First-principles data

When benzotriazole adsorbed on Mo (110), bare (A = 1.12 nm² per cell) is calculated with r2SCAN+rVV10, the shortest carbon–molybdenum distance, from the molecule to the surface is 2.19 Å, the shortest nitrogen–molybdenum distance, from the molecule to the surface is 2.18 Å, the (d_ads − d_gas)/d_gas for the molecule's most stretched N-N bond is 11 % and the net molecular charge in the adsorbed state (Bader partitioning) is -1.73 e.